DFT results

crystal; space group; case; functional; remark; result
Sr5Au2Ag; Fmmm; -; r²SCAN; -; D(E) averaged from about 0.4 eV below to about 0.4 eV above E_F 0.624 states/eV per atom
(001)-oriented orthorhombic Ni-Cu-Al compound Ni6Cu5Al surface; Immm; 10.7 Å thin film; r²SCAN; -; surface energy 2.18 J/m^2
(11-20)-oriented trigonal Fe-Co-Ni compound FeCoNi2 surface; P-3m1; 6.2 Å thin film; r²SCAN; -; "nearest-neighbor distance averaged over all atoms 2.391 Å; separation of the film's two opposite outermost atomic planes 5.048 Å; separation of the closest pair of atoms 2.296 Å"
rhombohedral hafnium tantalum molybdenum carbide HfTa2MoC3; R3m; Pb_Ta (site 1 of 2), sublattice concentration 1/8; OFR2; doubtful: it includes the strain energy of another functional's geometry; substitution energy E_sub 3.30 eV
(101)-oriented tetragonal calcium tantalum germanide CaTaGe surface; P4/nmm; 10.8 Å thin film; PET-OMat-S (machine-learned potential); -; surface energy 1.45 J/m^2
CdHgZn3Te5; Cm; (010) surface, 6.6 Å film; PBEsol+D3(BJ); doubtful: it includes the strain energy of another functional's geometry; surface energy 0.58 J/m^2
Fr2AgInCl6; Fm-3m; Pb substituting for In, 1 in 4; r²SCAN; -; "lattice parameter a 10.64 Å; average bond length at the dopant site (6 nearest neighbors) 2.773 Å; relative change in volume per atom 1.779 %"
Hf2TaMoSi2; Pmn21; -; GGA-PBEsol; without LO-TO splitting; highest Γ-point phonon frequency 413 cm-1
BiInSb2Se6; Cm; sheet, 1 layer; rVV10; -; theoretical energy gap 0.67 eV
Ni8Au; I4/mmm; Pd substituting for Ni (next to 2 Au and 10 Ni), 12.5% Pd; DFT-LDA; -; "D(E) averaged from about 0.4 eV below to about 0.4 eV above E_F 1.605 states/eV per atom; spin polarization ratio near the Fermi energy -57.23 %; total spin moment per cell 4.415 μB; largest local magnetic moment (spin contribution) 0.618 μB"
Sr2Au4AgSn3; P-4m2; neutral Au vacancy (site 1 of 3), 30-atom cell, from the pure elements; HSE; doubtful: it includes the strain energy of another functional's geometry; ΔE_f 0.86 eV
LuAu3; Pmmn; (100) surface, 7.4 Å film; SevenNet-0 (machine-learned potential); -; surface energy 0.85 J/m^2